Simulation summary

At the r²SCAN + T-matrix and Boltzmann transport level, P incorporated on the Ga sublattice in corundum-type Ga2O3 (neutral, 1e20 defects/cm³) (remark: this method missed its lab check) shows an in-plane (⊥ c) lattice thermal conductivity at room temperature of 14.1 W/m-K and a phonon thermal conductivity parallel to the c-axis at room temperature of 14.5 W/m-K.

At the PBEsol (partly with r²SCAN force constants) + T-matrix and Boltzmann transport level, Hf on Ge's site in zinc-blende GeSi (F-43m) (ordered model, neutral, Hf relaxed off the site) (remark: the same calculation in r2SCAN missed its lab check; rough, as it's largely extrapolated to long waves; from a small supercell, whose images affect the defect strongly; the real, disordered material conducts heat much less well) shows a κL at room temperature with 1 × 10²¹ defects/cm³ of 10.3 W/m-K.

According to PBEsol (partly with r²SCAN force constants) + T-matrix and Boltzmann transport, Sb on B's site in zinc-blende BP (F-43m) (charge +2, no free-carrier scattering, 1e20 defects/cm³) (remark: the same calculation in r2SCAN missed its lab check on dopants that give free carriers; from a small supercell, whose images affect the defect strongly) has a lattice thermal conductivity at room temperature with defect scattering from the mass difference only of 138 W/m-K and a lattice thermal conductivity at room temperature with defect scattering from force-constant changes only of 274 W/m-K.

According to r²SCAN + T-matrix and Boltzmann transport, an O interstitial defect in cubic AlP (charge -2, no free-carrier scattering, 1e20 defects/cm³) (remark: this method missed its lab check on dopants that give free carriers; the defect's scattering is probably a little low) has a 300 K lattice thermal conductivity with phonon MFPs boundary-limited to 20 nm of 9.50 W/m-K, a 300 K lattice thermal conductivity with phonon MFPs boundary-limited to 100 nm of 18.0 W/m-K and a 300 K lattice thermal conductivity with phonon MFPs boundary-limited to 1000 nm of 31.8 W/m-K.

According to PBEsol (partly with r²SCAN force constants) + T-matrix and Boltzmann transport, Cr on C's site in C (Fd-3m) (neutral, 2 unpaired electrons) (remark: the same calculation in r2SCAN missed its lab check; leaves out scattering by the defect's spin or reorientation; rough, as it's largely extrapolated to long waves; from a small supercell, whose images affect the defect strongly) has a κL at room temperature with 1 × 10²¹ defects/cm³ of 171 W/m-K.

At the HSE06 (partly with r²SCAN force constants) + T-matrix and Boltzmann transport level, Nb incorporated on the Ga sublattice in ZnInGaO4 (R3m) (ordered model, charge +2, no free-carrier scattering, 1e20 defects/cm³, averaged over directions) (remark: the same calculation in r2SCAN missed its lab check on dopants that give free carriers; the defect's scattering is probably a little low; the real, disordered material conducts heat much less well) shows a 300 K lattice thermal conductivity with phonon MFPs boundary-limited to 20 nm of 5.24 W/m-K, a 300 K lattice thermal conductivity with phonon MFPs boundary-limited to 100 nm of 9.31 W/m-K and a 300 K lattice thermal conductivity with phonon MFPs boundary-limited to 1000 nm of 15.9 W/m-K.

At the PBEsol (partly with r²SCAN force constants) + T-matrix and Boltzmann transport level, H incorporated on the O sublattice in α-Al2O3 (R-3c) (charge -1, H relaxed off the site, like an interstitial beside a vacancy, no free-carrier scattering, averaged over directions) (remark: the same calculation in r2SCAN missed its lab check on dopants that give free carriers; the defect's scattering is probably a little low) shows a κ_lat(300 K) at a defect concentration of 1×10¹⁷ cm⁻³ of 36.4 W/m-K, a phonon thermal conductivity at room temperature and a defect density of 1 × 10¹⁸ cm⁻³ of 36.3 W/m-K, a phonon contribution to the thermal conductivity at room temperature with 1 × 10¹⁹ defects per cm³ of 35.1 W/m-K, a κ_latt(300 K) at a defect concentration of 1×10²⁰ cm⁻³ of 28.0 W/m-K and a κL at room temperature with 1 × 10²¹ defects/cm³ of 14.1 W/m-K.

At the HSE06 (partly with r²SCAN force constants) + T-matrix and Boltzmann transport level, Hf on C's site in 3C-SiC (F-43m) (neutral, Hf relaxed off the site, like an interstitial beside a vacancy, 1e20 defects/cm³) (remark: the same calculation in r2SCAN missed its lab check; may not be converged in the phonon mesh; from a small supercell, whose images affect the defect strongly) shows a 300 K lattice thermal conductivity with phonon MFPs boundary-limited to 20 nm of 25.2 W/m-K, a 300 K lattice thermal conductivity with phonon MFPs boundary-limited to 100 nm of 46.2 W/m-K and a 300 K lattice thermal conductivity with phonon MFPs boundary-limited to 1000 nm of 64.5 W/m-K.

According to HSE06 (partly with r²SCAN force constants) + T-matrix and Boltzmann transport, Sb on Si's site in β-Si3N4 (P63/m) (charge -1, Sb relaxed off the site, like an interstitial beside a vacancy, no free-carrier scattering, averaged over directions) (remark: the same calculation in r2SCAN missed its lab check on dopants that give free carriers; the defect's scattering is probably a little low; rough, as it's largely extrapolated to long waves; this method makes the pure crystal's conductivity far too high) has a κL at room temperature with 1 × 10²¹ defects/cm³ of 21.1 W/m-K.

According to PBEsol (partly with r²SCAN force constants) + T-matrix and Boltzmann transport, Er incorporated on the Ga sublattice in GaAs (neutral, 1e20 defects/cm³) (remark: the same calculation in r2SCAN missed its lab check; from a small supercell, whose images affect the defect strongly) has a 300 K lattice thermal conductivity with phonon MFPs boundary-limited to 20 nm of 4.64 W/m-K, a 300 K lattice thermal conductivity with phonon MFPs boundary-limited to 100 nm of 8.10 W/m-K and a 300 K lattice thermal conductivity with phonon MFPs boundary-limited to 1000 nm of 12.0 W/m-K.

At the HSE06 (partly with r²SCAN force constants) + T-matrix and Boltzmann transport level, Nb incorporated on the In sublattice in InP (charge +2, no free-carrier scattering, 1e20 defects/cm³) (remark: the same calculation in r2SCAN missed its lab check on dopants that give free carriers; the defect's scattering is probably a little low; from a small supercell, whose images affect the defect strongly) shows a lattice thermal conductivity at room temperature with defect scattering from force-constant changes only of 25.8 W/m-K.

According to PBEsol (partly with r²SCAN force constants) + T-matrix and Boltzmann transport, B on Mg's site in MgO (Fm-3m) (charge -1, B relaxed off the site, no free-carrier scattering) (remark: the same calculation in r2SCAN missed its lab check on dopants that give free carriers; the defect's scattering is probably a little low) has a κ_lat(300 K) at a defect concentration of 1×10¹⁷ cm⁻³ of 54.2 W/m-K, a phonon thermal conductivity at room temperature and a defect density of 1 × 10¹⁸ cm⁻³ of 53.9 W/m-K, a phonon contribution to the thermal conductivity at room temperature with 1 × 10¹⁹ defects per cm³ of 50.9 W/m-K, a κ_latt(300 K) at a defect concentration of 1×10²⁰ cm⁻³ of 36.5 W/m-K and a κL at room temperature with 1 × 10²¹ defects/cm³ of 15.8 W/m-K.

According to r²SCAN + T-matrix and Boltzmann transport, As on Al's site in AlSb (F-43m) (neutral, 1e20 defects/cm³) (remark: this method missed its lab check) has a 300 K lattice thermal conductivity with phonon MFPs boundary-limited to 20 nm of 4.39 W/m-K, a 300 K lattice thermal conductivity with phonon MFPs boundary-limited to 100 nm of 8.66 W/m-K and a 300 K lattice thermal conductivity with phonon MFPs boundary-limited to 1000 nm of 14.3 W/m-K.

According to HSE06 (partly with r²SCAN force constants) + T-matrix and Boltzmann transport, a Cu interstitial defect in zinc-blende BN (charge +1, no free-carrier scattering, 1e20 defects/cm³) (remark: the same calculation in r2SCAN missed its lab check on dopants that give free carriers; the defect's scattering is probably a little low; may not be converged in the phonon mesh; from a small supercell, whose images affect the defect strongly) has a 300 K lattice thermal conductivity with phonon MFPs boundary-limited to 20 nm of 52.5 W/m-K, a 300 K lattice thermal conductivity with phonon MFPs boundary-limited to 100 nm of 115 W/m-K and a 300 K lattice thermal conductivity with phonon MFPs boundary-limited to 1000 nm of 178 W/m-K.

At the HSE06 (partly with r²SCAN force constants) + T-matrix and Boltzmann transport level, Mo on Ge's site in diamond-cubic Ge (Fd-3m) (neutral, 2 unpaired electrons, 1e20 defects/cm³) (remark: the same calculation in r2SCAN missed its lab check; leaves out scattering by the defect's spin or reorientation; from a small supercell, whose images affect the defect strongly) shows a 300 K lattice thermal conductivity with phonon MFPs boundary-limited to 20 nm of 6.98 W/m-K, a 300 K lattice thermal conductivity with phonon MFPs boundary-limited to 100 nm of 13.5 W/m-K and a 300 K lattice thermal conductivity with phonon MFPs boundary-limited to 1000 nm of 23.4 W/m-K.

According to r²SCAN + T-matrix and Boltzmann transport, a Ni interstitial defect in AlAs (neutral, 1e20 defects/cm³) (remark: this method missed its lab check) has a LTC at room temperature with the defect modelled as massless and altering only the interatomic force constants of 50.7 W/m-K.

At the HSE06 (partly with r²SCAN force constants) + T-matrix and Boltzmann transport level, Na incorporated on the Hf sublattice in monoclinic HfO2 (charge -3, no free-carrier scattering, 1e20 defects/cm³, axes a < b < c) (remark: the same calculation in r2SCAN missed its lab check on dopants that give free carriers; the defect's scattering is probably a little low; the host's anharmonic force constants fit less well than usual) shows a κL along a at room temperature of 10.6 W/m-K, a lattice contribution to the thermal conductivity along [010] at room temperature of 11.4 W/m-K and a lattice thermal conductivity perpendicular to the ab plane at room temperature of 9.17 W/m-K.

According to PBEsol (partly with r²SCAN force constants) + T-matrix and Boltzmann transport, Al incorporated on the In sublattice in c-In2O3 (S6-symmetric In site, charge +2, no free-carrier scattering, 1e20 defects/cm³) (remark: the same calculation in r2SCAN missed its lab check on dopants that give free carriers; the defect's scattering is probably a little low; rough, as an atom is too loosely held to be harmonic) has a 300 K lattice thermal conductivity with phonon MFPs boundary-limited to 20 nm of 2.97 W/m-K, a 300 K lattice thermal conductivity with phonon MFPs boundary-limited to 100 nm of 4.44 W/m-K and a 300 K lattice thermal conductivity with phonon MFPs boundary-limited to 1000 nm of 7.04 W/m-K.

According to r²SCAN + T-matrix and Boltzmann transport, Mn incorporated on the Al sublattice in AlN (charge -1, 5 unpaired electrons, no free-carrier scattering, 1e20 defects/cm³) (remark: this method missed its lab check on dopants that give free carriers; the defect's scattering is probably a little low; leaves out scattering by the defect's spin or reorientation) has an in-plane (⊥ c) lattice thermal conductivity at room temperature of 173 W/m-K and a phonon thermal conductivity parallel to the c-axis at room temperature of 166 W/m-K.

At the r²SCAN + T-matrix and Boltzmann transport level, substitutional N in Si (charge -1, N relaxed off the site, no free-carrier scattering, 1e20 defects/cm³) (remark: this method missed its lab check on dopants that give free carriers) shows a lattice thermal conductivity at room temperature with defect scattering from the mass difference only of 149 W/m-K and a lattice thermal conductivity at room temperature with defect scattering from force-constant changes only of 68.6 W/m-K.

At the PBEsol (partly with r²SCAN force constants) + T-matrix and Boltzmann transport level, Cd incorporated on the Ga sublattice in GaN (charge -1, no free-carrier scattering, 1e20 defects/cm³, averaged over directions) (remark: the same calculation in r2SCAN missed its lab check on dopants that give free carriers) shows a lattice thermal conductivity at room temperature with defect scattering from the mass difference only of 166 W/m-K.

According to r²SCAN + T-matrix and Boltzmann transport, a H interstitial defect in GaP (charge +1, no free-carrier scattering, 1e20 defects/cm³) (remark: this method missed its lab check on dopants that give free carriers; the defect's scattering is probably a little low; rough, as an atom is too loosely held to be harmonic) has a LTC at room temperature with the defect modelled as massless and altering only the interatomic force constants of 35.9 W/m-K.